First-principles data

compound & case & method & remark & O-H distance in the transition state (breaking bond) [Å] & magnitude of the transition state's imaginary frequency (rigid slab) [cm-1] & net Bader charge on the adsorbate in the transition state [e] & zero-point correction to the forward barrier [eV] \\
\hline
conversion of surface-bound CH3OH to surface-bound CH3O and one H adatom on Ir(111) with acac preadsorbed at an areal density of 3.1 nm⁻² & 1.61 nm² cell, acac: acetylacetonate & rev-vdW-DF2 & the layer has a lower arrangement that the search missed; the layer rearranges into a higher form than its reference, and a lower one may exist; the search may have missed a lower arrangement of the layer & 1.35 & 1085 & -0.26 & -0.20 \\